According to HISS, Ta2Co in I4/mcm has a density of states within about 0.4 eV of the Fermi energy of 0.616 states/eV per atom.

At the PBEsol+SOC level, TiNbFe4 in P-3m1 (remark: doubtful) shows a density of states within about 0.4 eV of the Fermi energy of 1.306 states/eV per atom, a largest local magnetic moment (spin contribution) of 0.711 Bohr magnetons and a largest orbital moment magnitude on any atom of 0.027 Bohr magnetons.